{"formula": "the reaction Rh(MeCp)* → Rh* + (MeCp)* on Rh(100)", "xc": "optB88-vdW//rev-vdW-DF2", "remark": "this method puts whole depositions too far uphill; a ligand is bound by another atom than usual; an adsorbate's ring lies on the surface, and has nearly left its metal", "energy of reaction with all species adsorbed separately [eV]": -0.19}
{"formula": "the reaction SiHOC(CH3)(CHC(CH3)(O))* → acac* + SiH* on Ir(100)", "case": "acac: acetylacetonate", "xc": "optB88-vdW//rev-vdW-DF2", "remark": "not checked against measurements", "energy of reaction with all species adsorbed separately [eV]": -0.45}
{"formula": "the reaction SiF2I* → SiF2* + I* on Mo/Si-terminated tetragonal MoSi2(110)", "xc": "r2SCAN+rVV10//rev-vdW-DF2", "remark": "not checked against measurements", "energy of reaction with all species adsorbed separately [eV]": 0.19}
{"formula": "the reaction Al(C2H5)2(acac)* → Al(C2H5)(acac)* + C2H5* on Al-terminated NiAl(100)", "case": "acac: acetylacetonate", "xc": "optB88-vdW//rev-vdW-DF2", "remark": "this method puts whole depositions too far uphill", "energy of reaction with all species adsorbed separately [eV]": -0.81}
{"formula": "α-cristobalite SiO2(101) with 4.9 single silanols per nm²", "case": "reaction O-SiH2(NHtBu)* + iPrOH → O-SiH2(OiPr)* + tBuNH2 (co-reactant's ligand exchange; following O-H* + SiH2(NHtBu)2 → O-SiH2(NHtBu)* + tBuNH2; the grafted Si is bonded to one O of the surface), 1.63 nm² cell", "xc": "HSE06-D3(BJ)//r2SCAN+rVV10 with a ωB97M-V cluster correction", "remark": "not checked against measurements; the by-product is still bonded", "energy change on going from infinitely separated reactants to surface-bound products, before any desorb [eV]": -0.31, "energy change on desorption of the product molecule (adsorbed → gas) [eV]": 0.12}